Computed values

At the r²SCAN+rVV10 level, (cyclopentadienyl)tris(dimethylamido)hafnium adsorbed on a full inhibitor layer of benzotriazole (bound by benzotriazole → C6H5N3*; 2.0 per nm²), less one molecule per cell, on bare W(110) (1.48 nm² cell) shows a shortest distance from the molecule's C to the surface's W of 2.14 Å, a height of the precursor's Hf above the undisturbed layer's top heavy atom of 2.0 Å and a net Bader charge of the adsorbed molecule of -1.05 e.